| formula | system | theory | remark | harmonic wavenumber [cm-1] |
|---|---|---|---|---|
| α-cristobalite SiO2(101) with 4.9 single silanols per nm² | band of the Si-O stretch of OH bonded to Hf and Si (one mode per cell) at the reacting site after the step Ta-O-H* + HfCl4 → Ta-O-HfCl3* + HCl (earlier: TaCl5 binds at O-H and loses Cl as HCl, then H2O replaces the grafted group's Cl with OH, releasing HCl (four times)), 1.6 nm² cell | rev-vdW-DF2 | such values missed their lab check in r2SCAN+rVV10; the product may have lower forms | 830 |